Task: estimate the r²SCAN result for rhombohedral CuAmO2 (R-3m).
Answer: largest atomic moment 5.45 μB, magnetisation 0.00 T and lead of parallel spins over the best other order -4 meV per magnetic atom